Calculated properties

Within DFT-r2SCAN, Sc on Cd's site in zinc-blende CdS (F-43m) is found to have a Bader charge of the Sc atom (defect charge +1) of 1.87 e.